## gas-phase dissociative ionization e⁻ + SnH3(OiPr) → SnH3 + OiPr⁺ (rearranged) + 2 e⁻
B2GP-PLYP-D3(BJ)//ωB97X-D3(BJ) results
remark: not checked against measurements
minimum energy thermochemically required for the reaction at 0 K: 8.99 eV

## polar orthorhombic (Pca21) HfO2 with Lu on 6.25% of the cation sites and compensating vacancies on 1.56% of the O sites, stress-free, one quasi-random Hf30Lu2O63 cell, uniform polarization reversal through the tetragonal structure
r2SCAN+rVV10 results
remark: not checked against measurements; the tetragonal structure is distorted
polarization reversal barrier: 65.9 meV per formula unit
energy of the switched state referenced to the as-built state, dopants staying on the same sites: 11.5 meV per formula unit
spontaneous polarization P<sub>s</sub> (half the switched charge along c): 49.7 μC/cm2

## amorphous InGaZnO<sub>4</sub> cooled from the melt at 3 K/ps, In atom (with a share of the trapped electrons; neighbours O at 2.11, 2.21, 2.23 and 2.35 Å; nearest metal Zn at 2.58 Å; 2.5 Å from the defect) at interstitial H (charge -1; as a hydroxyl; nearest metals In at 2.5 Å, In at 2.5 Å, In at 2.7 Å, Zn at 2.8 Å and Zn at 2.8 Å)
HSE06 on r2SCAN geometries results
remark: such values missed their lab check, which had only other elements; a learned potential made the glass; it may ionize in a larger cell; metals trap two of the electrons, and in HSE06 such forms are almost never as stable as charge +1; includes a lasting rearrangement of the glass
QCC C_Q for In-115: -346 MHz
quadrupolar asymmetry: 0.58

## Hf-substituted wurtzite Al<sub>0.75</sub>Sc<sub>0.25</sub>N (cation-site fraction 6.25%) with compensating cation vacancies (cation-site fraction 2.08%), (0001) film, in-plane biaxial strain -1%, a single quasi-random Al<sub>32</sub>Sc<sub>12</sub>Hf<sub>3</sub>N<sub>48</sub> configuration
r2SCAN results
remark: not checked against measurements
static dielectric tensor component ε<sub>11</sub> = ε<sub>22</sub> at constant strain (3 ∥ c): 9.37
static relative permittivity ε<sub>r</sub> along c at constant strain: 14.36

## YAG (YAG) (Ia-3d, #230), Mo<sub>Y</sub> defect, under the most favourable growth conditions for the dopant, Δμ_Mo = -0.06 eV and Δμ_Y = -5.37 eV relative to the elemental phases
r2SCAN with HSE06 band edges results
remark: an unsure finite-size correction; not checked against measurements
formation energy in the +3 charge state with the Fermi level at the valence band maximum: -5.18 eV

## otherwise Cl-passivated Si(001)-2×1 surface with rebonded SB steps, reaction Br* + H* → HBr(g) (recombinative desorption) at two neighbouring rebonded atoms at a step's foot (Si-Br and Si-H), A = 4.73 nm² per surface cell
transition-state theory on r2SCAN+rVV10 results
remark: this method missed its lab check on barriers; the products lie above the transition state; the saddle may be that of another motion
log10 of k in 1/s for the activated step at a temperature of 400 °C: -7.8
log10 of k in 1/s for the activated step at a temperature of 600 °C: -2.8
log10 of k in 1/s for the activated step at a temperature of 800 °C: 0.4
log10 of k in 1/s for the activated step at a temperature of 1000 °C: 2.6

## gaseous RhCp(py), name: (cyclopentadienyl)(pyridine)rhodium
ωB97M-V without VV10//ωB97X-D3(BJ) results
remark: not checked against measurements
average static electronic dipole polarizability: 21.5 Å3

## gas-phase dissociative ionization e⁻ + PhNHMe → Ph + NHMe⁺ (rearranged) + 2 e⁻, parent molecule: N-methylaniline
CCSD(T)//ωB97X-D3(BJ) results
minimum energy thermochemically required for the reaction at 0 K: 10.22 eV